Computed values

interstitial C near the interface of nitrided SiO2 on the polar faces of 4H-SiC (2.2 Å into the amorphous SiO2 from interface 2, the C face, (000-1), of 4H-SiC against nitrided SiO2, bonded to 1 O + 1 Si at charge +2, bonded to 1 O + 2 Si at charge -2) was studied in HISS (remark: one site in one model; includes a wider rearrangement of the stack; its rebonding leaves an atom further out short of a bond; the defect moves or rebonds away from this site; not converged with the cell's size; the same calculation in HSE06 missed its lab check), where its effective electron correlation energy, U_eff, of the defect in charge state 0 equals 3.01 eV and its effective electron correlation energy, U_eff, of the defect in charge state -1 equals -0.03 eV.